Relaxed structures from a DFT study of As on In's site at the P core of the 90° Shockley partial in InP (F-43m)

They can include metastable forms and reference structures, such as a clean host or a free molecule. Learned potentials proposed many of the starting structures, and made any amorphous part.

The defect in the dipole's cell (AsIn287P288, charge +1, net moment 1 μB), relaxed in r2SCAN:
576
Lattice="20.4103 -20.5032 0.021 22.9027 20.5032 -0.0398 0 0 16.707" pbc="T T T"
P 11.426 -10.667 0.02
P 21.133 -7.267 0.001
P 28.302 -7.262 0.001
In 8.952 -6.382 0.015
In 23.541 -6.407 -0.001
In 30.7 -6.426 0.023
P 30.778 -3.86 0.01
P 37.693 -3.923 -0.001
P 8.854 -3.823 0.015
P 23.675 -3.848 -0.005
In 3.968 -2.988 0.004
In 18.922 -2.99 -0.003
P 19.34 -0.454 -0.008
In 1.121 0.426 -0.003
In 8.182 0.418 0.042
P 36.9 2.935 -0.002
P 22.051 2.988 -0.012
In 17.369 3.904 -0.007
In 24.47 3.861 -0.015
P 31.939 6.317 0.01
P 17.435 6.446 0.003
P 24.595 6.416 -0.01
In 19.829 7.284 -0.007
In 27.018 7.259 -0.007
In 34.347 7.256 -0.013
P 12.648 9.8 -0.014
P 19.839 9.834 0.002
P 27.053 9.82 -0.009
In 15.042 10.635 0.032
In 22.236 10.692 -0.012
In 29.473 10.67 0.006
P 22.184 13.25 -0.016
P 29.442 13.235 -0.016
In 17.392 14.031 -0.005
In 24.589 14.1 -0.023
In 19.642 17.492 -0.032
P 3.553 -0.446 0.056
As 31.886 3.796 0.123
P 15.005 13.183 0.089
In 14.545 0.602 0.186
In 33.182 -3.09 0.293
P 33.937 -0.622 0.917
In 12.027 0.604 1.486
P 36.012 -0.626 1.748
P 12.746 -3.729 1.935
In 12.67 -6.312 2.032
P 30.044 -0.488 1.993
In 25.363 0.441 1.992
In 40.859 0.447 2.039
P 11.421 3.047 2.016
In 28.143 3.802 2.04
In 6.756 3.899 2.033
In 9.065 7.29 2.03
In 23.229 17.508 2.048
P 22.856 20.056 2.043
P 17.637 -17.508 2.092
In 20.046 -16.649 2.094
P 19.92 -14.096 2.092
P 27.086 -14.06 2.068
In 15.047 -13.264 2.1
In 22.325 -13.24 2.09
P 15.043 -10.686 2.093
P 22.289 -10.684 2.087
P 29.449 -10.674 2.077
In 31.858 -9.89 2.088
In 10.216 -9.779 2.113
In 17.47 -9.826 2.095
In 24.687 -9.821 2.088
P 31.843 -7.353 2.093
P 17.517 -7.259 2.099
P 24.72 -7.266 2.085
P 10.231 -7.19 2.101
In 19.943 -6.408 2.092
In 27.119 -6.42 2.085
P 27.223 -3.863 2.074
P 5.225 -3.826 2.104
P 20.089 -3.847 2.097
In 36.516 -3.14 2.105
In 22.513 -2.972 2.081
In 29.617 -3.029 2.092
In 7.646 -2.931 2.139
In 15.269 -2.942 2.061
P 15.87 -0.445 2.119
P 22.922 -0.431 2.059
In 4.785 0.431 2.129
In 18.254 0.435 2.102
P 4.397 2.975 2.071
P 18.491 2.987 2.082
P 25.683 2.985 2.062
In 35.588 3.729 2.089
In 20.888 3.857 2.082
In 13.782 3.954 2.052
P 35.526 6.322 2.071
P 21 6.412 2.084
P 28.246 6.373 2.067
P 13.839 6.484 2.082
In 30.689 7.193 2.111
In 16.245 7.272 2.093
In 23.403 7.278 2.081
P 16.244 9.816 2.115
P 23.435 9.837 2.08
P 30.714 9.785 2.082
In 18.636 10.667 2.092
In 25.846 10.691 2.078
P 18.585 13.219 2.093
P 25.813 13.253 2.069
In 20.973 14.086 2.075
In 28.229 14.114 2.074
P 20.841 16.642 2.058
In 34.225 -6.534 2.224
P 33.094 2.893 2.238
P 7.244 -0.388 2.252
P 34.166 -3.996 2.415
In 32.35 0.431 2.644
P 12.314 -0.431 3.876
In 28.824 0.427 4.03
In 37.093 0.429 3.997
In 11.63 -2.905 4.092
P 26.436 -0.44 4.127
P 39.574 -0.437 4.057
P 14.917 2.982 4.123
P 7.883 3.104 4.143
In 39.309 3.838 4.139
In 10.267 3.956 4.115
P 10.258 6.492 4.121
P 24.442 16.645 4.141
In 19.642 17.526 4.134
P 21.236 -17.521 4.182
In 23.632 -16.658 4.182
P 16.288 -14.105 4.182
P 23.511 -14.106 4.179
In 18.707 -13.247 4.18
In 25.903 -13.247 4.173
P 11.424 -10.685 4.193
P 18.682 -10.687 4.177
P 25.856 -10.697 4.175
In 28.251 -9.867 4.17
In 13.838 -9.774 4.172
In 21.095 -9.832 4.176
P 21.14 -7.273 4.175
P 28.248 -7.327 4.175
P 13.861 -7.189 4.152
In 30.659 -6.584 4.187
In 16.311 -6.371 4.183
In 23.545 -6.404 4.171
In 9.028 -6.258 4.191
P 30.637 -4.061 4.164
P 37.706 -3.9 4.207
P 16.424 -3.805 4.191
P 23.681 -3.847 4.166
P 9.062 -3.648 4.196
In 3.942 -2.999 4.182
In 18.892 -2.97 4.179
In 26.087 -2.986 4.16
P 3.552 -0.454 4.175
P 19.335 -0.435 4.228
In 1.144 0.432 4.152
In 14.711 0.417 4.203
In 21.771 0.438 4.174
P 29.358 2.946 4.158
P 22.07 2.987 4.165
P 36.874 2.972 4.163
In 17.307 3.842 4.164
In 24.49 3.854 4.154
P 31.889 6.34 4.234
P 17.405 6.398 4.18
P 24.615 6.416 4.159
In 34.317 7.232 4.163
In 12.654 7.302 4.169
In 19.802 7.255 4.171
In 27.04 7.269 4.153
P 12.641 9.839 4.175
P 19.827 9.81 4.176
P 27.081 9.839 4.158
In 15.051 10.623 4.212
In 22.223 10.677 4.168
In 29.507 10.707 4.162
P 22.175 13.235 4.162
P 29.511 13.294 4.152
In 17.395 14.048 4.189
In 24.578 14.089 4.155
In 31.859 3.762 4.312
P 15.026 13.162 4.267
In 8.352 0.592 4.371
In 32.921 -3.114 4.49
P 32.242 -0.624 5.128
In 10.869 0.599 5.678
P 30.164 -0.627 5.949
P 36.124 -0.499 6.14
In 40.827 0.432 6.149
In 29.578 -3.122 6.239
In 25.349 0.459 6.243
P 11.428 3.049 6.179
P 25.687 3.002 6.247
In 20.881 3.845 6.249
In 28.134 3.847 6.227
In 13.817 3.876 6.221
P 13.833 6.427 6.24
In 9.067 7.287 6.223
In 23.404 7.267 6.246
In 25.847 10.675 6.246
P 25.805 13.237 6.24
In 20.973 14.094 6.248
In 28.221 14.091 6.235
P 20.837 16.654 6.226
In 23.226 17.519 6.226
P 22.859 20.07 6.193
P 17.615 -17.519 6.27
In 20.03 -16.662 6.271
P 19.91 -14.105 6.271
P 27.087 -14.064 6.274
In 15.077 -13.226 6.268
In 22.316 -13.25 6.269
P 15.056 -10.659 6.256
P 22.281 -10.692 6.268
P 29.451 -10.673 6.261
In 31.854 -9.867 6.289
In 10.218 -9.778 6.279
In 17.483 -9.817 6.263
In 24.678 -9.829 6.26
P 17.53 -7.257 6.256
P 24.706 -7.276 6.263
P 31.843 -7.328 6.299
P 10.232 -7.19 6.277
In 19.954 -6.406 6.261
In 27.107 -6.447 6.265
In 12.67 -6.313 6.264
P 5.207 -3.855 6.26
P 27.186 -3.894 6.261
P 20.1 -3.849 6.255
P 12.738 -3.725 6.27
In 22.524 -2.977 6.257
In 36.506 -3.046 6.278
In 7.618 -2.944 6.263
In 15.242 -2.923 6.301
P 7.022 -0.445 6.315
P 22.937 -0.437 6.259
In 4.642 0.431 6.289
In 18.112 0.436 6.307
P 4.39 2.984 6.256
P 18.472 2.98 6.255
In 35.64 3.84 6.282
In 6.759 3.893 6.26
P 20.997 6.404 6.256
P 28.233 6.408 6.254
P 35.562 6.401 6.253
In 16.229 7.257 6.27
In 30.665 7.254 6.297
P 16.24 9.804 6.298
P 23.434 9.827 6.252
P 30.704 9.828 6.265
In 18.635 10.654 6.265
P 18.593 13.204 6.267
In 34.235 -6.519 6.369
P 15.646 -0.382 6.418
P 33.218 2.94 6.432
P 34.186 -3.975 6.488
In 33.842 0.465 6.823
P 10.571 -0.449 8.052
In 29.121 0.435 8.192
In 37.363 0.405 8.173
In 25.898 -13.2 8.348
P 25.876 -10.652 8.35
In 28.278 -9.814 8.347
P 13.894 -7.235 8.329
P 16.478 -3.846 8.347
P 23.69 -3.837 8.348
In 26.097 -2.959 8.343
In 11.274 -2.925 8.264
P 19.346 -0.453 8.345
P 39.751 -0.453 8.281
P 26.632 -0.431 8.26
In 21.755 0.443 8.328
P 7.934 2.986 8.325
P 22.064 2.99 8.339
P 29.388 2.976 8.305
P 14.982 3.112 8.336
In 10.29 3.907 8.28
In 17.365 3.906 8.344
In 24.485 3.864 8.332
In 39.295 3.851 8.328
P 10.256 6.45 8.303
P 24.597 6.419 8.342
In 34.308 7.246 8.343
In 12.656 7.262 8.328
In 19.83 7.287 8.346
In 27.019 7.26 8.345
P 12.648 9.802 8.34
P 27.054 9.822 8.342
In 22.237 10.694 8.341
P 29.442 13.239 8.335
P 22.185 13.251 8.337
In 24.591 14.1 8.329
P 24.46 16.657 8.313
In 19.64 17.494 8.323
P 21.23 -17.524 8.359
In 23.623 -16.657 8.363
P 16.285 -14.094 8.361
P 23.517 -14.099 8.356
In 18.706 -13.239 8.36
P 11.419 -10.674 8.374
P 18.678 -10.678 8.357
In 13.845 -9.806 8.351
In 21.092 -9.824 8.355
P 21.137 -7.263 8.355
P 28.303 -7.26 8.355
In 8.952 -6.38 8.367
In 16.334 -6.402 8.35
In 23.546 -6.399 8.353
In 30.701 -6.423 8.377
P 30.779 -3.857 8.364
P 37.693 -3.925 8.355
P 8.854 -3.821 8.368
In 3.969 -2.989 8.357
In 18.925 -2.99 8.35
P 3.554 -0.446 8.409
In 1.122 0.426 8.351
In 8.181 0.418 8.397
P 36.878 2.937 8.353
P 17.436 6.448 8.356
P 31.885 6.354 8.386
P 19.84 9.837 8.356
In 15.041 10.638 8.386
In 29.473 10.675 8.354
P 15.004 13.186 8.443
In 17.392 14.031 8.351
In 14.543 0.603 8.539
In 31.866 3.775 8.476
In 33.182 -3.078 8.647
P 33.931 -0.605 9.264
In 12.026 0.604 9.842
P 36.005 -0.623 10.1
P 12.747 -3.728 10.287
In 25.376 0.446 10.344
P 17.63 -17.509 10.444
In 20.042 -16.649 10.448
P 19.92 -14.096 10.444
P 27.087 -14.059 10.422
In 15.034 -13.269 10.449
In 22.324 -13.24 10.443
P 15.039 -10.69 10.446
P 22.289 -10.684 10.44
P 29.45 -10.673 10.431
In 31.859 -9.888 10.442
In 17.467 -9.828 10.447
In 24.687 -9.82 10.441
P 31.844 -7.351 10.447
P 24.721 -7.265 10.439
In 19.944 -6.408 10.445
In 27.12 -6.419 10.439
In 12.671 -6.311 10.385
P 27.223 -3.861 10.43
P 20.093 -3.846 10.45
In 22.519 -2.97 10.433
In 29.619 -3.034 10.449
In 15.27 -2.942 10.412
P 30.046 -0.494 10.362
P 22.933 -0.428 10.409
In 40.856 0.446 10.393
P 4.399 2.974 10.425
P 11.421 3.048 10.37
P 18.488 2.987 10.431
P 25.698 2.992 10.411
In 35.541 3.719 10.441
In 28.156 3.822 10.418
In 6.757 3.9 10.387
In 20.884 3.858 10.425
In 13.782 3.955 10.406
P 35.511 6.315 10.419
P 21 6.414 10.435
P 28.239 6.389 10.429
P 13.839 6.485 10.436
In 9.066 7.291 10.384
In 16.245 7.273 10.446
In 23.403 7.281 10.432
P 23.436 9.839 10.432
P 30.706 9.817 10.445
In 18.636 10.668 10.446
In 25.848 10.692 10.431
P 18.585 13.221 10.449
P 25.813 13.254 10.423
In 20.973 14.087 10.429
In 28.23 14.115 10.428
P 20.841 16.643 10.411
In 23.229 17.508 10.401
P 22.855 20.056 10.397
In 10.215 -9.772 10.466
P 17.517 -7.26 10.452
P 10.231 -7.186 10.454
P 5.225 -3.825 10.458
In 36.513 -3.136 10.458
In 7.646 -2.93 10.493
P 15.871 -0.445 10.47
In 4.785 0.43 10.483
In 18.254 0.435 10.451
In 30.671 7.237 10.473
P 16.245 9.816 10.468
In 34.224 -6.528 10.579
P 7.244 -0.387 10.607
P 33.025 2.892 10.639
P 34.162 -3.988 10.771
In 32.346 0.422 11.016
P 12.316 -0.431 12.228
In 11.631 -2.904 12.445
P 39.57 -0.436 12.411
In 28.818 0.428 12.393
In 37.086 0.427 12.351
P 21.236 -17.521 12.533
In 23.632 -16.658 12.535
P 16.286 -14.106 12.529
P 23.512 -14.106 12.531
In 18.706 -13.249 12.53
In 25.904 -13.246 12.526
P 11.423 -10.682 12.546
P 18.681 -10.689 12.53
P 25.857 -10.696 12.527
In 28.253 -9.864 12.523
In 13.837 -9.773 12.524
In 21.094 -9.832 12.529
P 21.14 -7.274 12.528
P 28.251 -7.323 12.528
P 13.861 -7.189 12.505
In 30.662 -6.58 12.542
In 16.311 -6.371 12.535
In 23.544 -6.404 12.525
In 9.029 -6.255 12.546
P 30.643 -4.055 12.523
P 16.424 -3.805 12.543
P 23.68 -3.848 12.52
In 3.943 -2.999 12.536
In 18.891 -2.971 12.529
In 26.086 -2.987 12.517
P 3.552 -0.454 12.528
P 26.432 -0.44 12.484
In 1.144 0.432 12.505
In 21.768 0.437 12.521
P 29.336 2.949 12.537
P 14.917 2.982 12.476
P 22.057 2.987 12.508
P 36.852 2.971 12.508
P 7.883 3.104 12.497
In 17.308 3.842 12.515
In 39.296 3.837 12.486
In 24.473 3.856 12.491
In 10.267 3.955 12.47
P 17.406 6.397 12.533
P 24.611 6.418 12.513
P 10.258 6.492 12.475
In 34.315 7.237 12.51
In 12.655 7.302 12.523
In 19.803 7.254 12.524
In 27.033 7.275 12.517
P 12.641 9.839 12.528
P 19.827 9.809 12.529
P 27.078 9.844 12.515
In 22.224 10.677 12.522
In 29.502 10.719 12.528
P 22.176 13.234 12.516
P 29.509 13.302 12.511
In 17.394 14.052 12.544
In 24.579 14.089 12.509
P 24.442 16.645 12.494
In 19.64 17.527 12.488
P 37.702 -3.894 12.562
P 9.063 -3.645 12.55
P 19.332 -0.436 12.578
In 14.712 0.416 12.555
P 31.882 6.359 12.586
In 15.051 10.623 12.564
P 15.026 13.162 12.618
In 8.354 0.592 12.726
In 31.82 3.79 12.718
In 32.926 -3.103 12.853
P 32.243 -0.606 13.509
In 10.867 0.598 14.028
P 30.157 -0.624 14.309
P 36.104 -0.484 14.496
In 40.827 0.432 14.5
P 11.43 3.048 14.533
P 22.859 20.07 14.546
P 17.612 -17.519 14.614
In 20.029 -16.662 14.619
P 19.909 -14.105 14.622
P 27.087 -14.063 14.627
In 22.316 -13.251 14.621
In 15.092 -13.22 14.618
P 15.059 -10.655 14.609
P 22.28 -10.693 14.62
P 29.451 -10.673 14.614
In 31.854 -9.868 14.642
In 10.217 -9.779 14.634
In 17.485 -9.816 14.616
In 24.678 -9.83 14.613
P 17.529 -7.256 14.609
P 24.706 -7.277 14.616
P 10.231 -7.191 14.631
In 19.952 -6.407 14.614
In 27.108 -6.449 14.618
In 12.67 -6.312 14.617
P 5.206 -3.853 14.615
P 20.094 -3.851 14.607
P 27.184 -3.896 14.617
P 12.737 -3.725 14.623
In 29.576 -3.12 14.596
In 22.517 -2.981 14.609
In 36.503 -3.035 14.634
In 7.618 -2.942 14.617
P 22.921 -0.441 14.61
In 4.641 0.431 14.643
In 25.329 0.454 14.596
P 4.389 2.983 14.609
P 18.471 2.979 14.607
P 25.635 2.997 14.59
In 20.878 3.843 14.6
In 28.07 3.835 14.589
In 6.759 3.893 14.613
In 13.819 3.875 14.575
In 35.664 3.857 14.647
P 13.834 6.426 14.593
P 20.995 6.402 14.61
P 28.227 6.399 14.612
P 35.575 6.411 14.596
In 9.067 7.286 14.576
In 16.23 7.256 14.623
In 23.401 7.265 14.602
P 23.433 9.825 14.607
P 30.703 9.823 14.626
In 18.635 10.653 14.618
In 25.844 10.677 14.603
P 18.594 13.204 14.62
P 25.804 13.238 14.595
In 20.974 14.093 14.601
In 28.219 14.093 14.593
P 20.837 16.653 14.579
In 23.226 17.519 14.579
P 31.844 -7.329 14.654
In 34.236 -6.522 14.721
In 15.242 -2.923 14.654
P 7.02 -0.444 14.668
In 18.111 0.435 14.659
In 30.661 7.246 14.651
P 16.241 9.803 14.651
P 34.19 -3.978 14.843
P 15.646 -0.382 14.771
P 33.209 3.007 14.868
In 33.825 0.491 15.222
P 10.572 -0.448 16.403
In 29.068 0.428 16.539
In 37.367 0.4 16.523
In 11.273 -2.925 16.617
P 26.594 -0.454 16.615
P 39.754 -0.454 16.633
P 29.321 2.947 16.624
In 10.29 3.907 16.632
P 21.228 -17.524 16.71
In 23.622 -16.657 16.715
P 16.29 -14.092 16.714
P 23.516 -14.1 16.71
In 18.71 -13.239 16.713
In 25.897 -13.201 16.701
P 18.678 -10.679 16.71
P 25.875 -10.653 16.703
In 13.851 -9.8 16.705
In 21.092 -9.826 16.709
In 28.277 -9.815 16.7
P 13.895 -7.231 16.682
In 16.336 -6.4 16.704
P 16.476 -3.844 16.701
In 26.078 -2.975 16.697
In 21.748 0.441 16.683
P 7.935 2.985 16.678
P 14.985 3.112 16.691
In 39.312 3.853 16.679
P 10.255 6.449 16.657
In 12.656 7.261 16.681
P 24.459 16.658 16.667
